Calculated properties

r²SCAN gives AlP (F-43m) with Cd on 3.12% of the Al sites (7.6×10²⁰ cm⁻³) (periodic array of neutral dopants, at the undoped r2SCAN lattice, no spin-orbit coupling) (remark: not checked against measurements) a spectral weight kept by the unfolded band (at the Fermi surface) of 62 %, a share of the band on Cd (at the Fermi surface) of 7.5 % and a share of the band on the replaced atom before doping (at the Fermi surface) of 0.5 %.